a hexagonal Zn(0001)/orthorhombic CoAsS(010) junction was studied in r²SCAN+rVV10, where its minimum interfacial distance equals 2.32 angstrom and its interfacial dipole equals -0.63 eV.

Within r²SCAN+rVV10, a hexagonal Cr2AlC(0001)/orthorhombic BaBr2(001) junction is found to have a minimum interfacial distance of 2.58 angstrom and an interfacial dipole of 2.09 eV.

Within r²SCAN+rVV10, Pm-3m ScRh3(110) on Pnma Sb2S3(100) is found to have a minimum interfacial distance of 2.19 angstrom and an interfacial dipole of -0.38 eV.

P-6m2 MoP(10-10) on Fm-3m Rb2PbCl6(100) was studied in r²SCAN+rVV10, where its minimum interfacial distance equals 2.16 angstrom and its interfacial dipole equals 0.36 eV.